Formula	Symmetry	Method	Bulk modulus K [GPa]
Pr2ThS5	Pnma	r2SCAN+rVV10	78